First-principles data

BaSrTi2O6 (space group Fm-3m) was studied in PET-OMAD-S (machine-learned potential) (remark: doubtful: the cell and its end members may not have kept one structure), where its energy of mixing from SrTiO3 and BaTiO3 in the Pm-3m structure equals 6.448 meV/atom.